Computed values

crystal & space group & functional & remark & result \\
\hline
MnFe2Co & P3m1 & MEAM (force field) & - & elastic constant C44 42.73 GPa; polycrystalline Poisson's ratio ν (Hill average) 0.366; longitudinal sound velocity vl (polycrystalline) 5.522 km/s; isotropic aggregate VS 2.535 km/s; Debye temperature (elastic) 374.9 K \\
LaAgSeTe & R3m & PBE+D3(BJ) & doubtful: the cell's symmetry or starting geometry may have kept it from a lower structure & elastic constant C44 8.71 GPa \\